DFT results

Pbcn-phase HfO2, polar-phase (001) in-plane lattice, ε∥ = -2%, this phase in its lowest-energy epitaxial orientation by r2SCAN (remark: not checked against measurements) => energy relative to the polar Pca21 film -15.3 meV per formula unit
clean (0001) surface of ruthenium, reaction Ru(EtCp)(dmpd) → C14H19Ru* + H* (by C-H scission; Ru(EtCp)(dmpd) = (2,4-dimethylpentadienyl)(ethylcyclopentadienyl)ruthenium), lateral cell area 1.01 nm², under 10 Pa of gas by transition-state theory on r2SCAN+rVV10 (remark: this method missed its lab check on sticking probabilities; a lower path may exist; assumes that the H is carried off; crowded by its periodic images; the adsorbed molecule has a nearly broken bond) => log10 of the net rate per site in s⁻¹, ignoring competing reactions (150 °C) -4.7, log10 of the net rate per site in s⁻¹, ignoring competing reactions (250 °C) -1.0, log10 of the net rate per site in s⁻¹, ignoring competing reactions (350 °C) 1.5, log10 of the net rate per site in s⁻¹, ignoring competing reactions (450 °C) 3.2